| formula | space group | system | functional | remark | formation energy with Fermi level in mid gap [eV] | most stable charge with Fermi level in mid gap [e] |
|---|---|---|---|---|---|---|
| α-quartz SiO2 | P3221 | interstitial Cu, with the pure elements as reservoirs | rev-vdW-DF2 with HSE06 band edges | a lower state may be missing; not checked against measurements | 2.14 | 1 |